Task: estimate the mBEEF result for substitutional Se on the S site (next to 2 Ag and 2 As) in Ag2AsS3 (Cm) (1 of 15 replaced) (remark: doubtful: it includes the strain energy of another functional's geometry).
Answer: substitutional energy -0.22 eV

Task: estimate the r2SCAN result for a neutral Ge antisite on the Cu site (5-fold site) in Ca2Cu3ZnGe4 (P-4m2) (30-atom supercell, elemental reference states).
Answer: defect formation enthalpy ΔHf 0.59 eV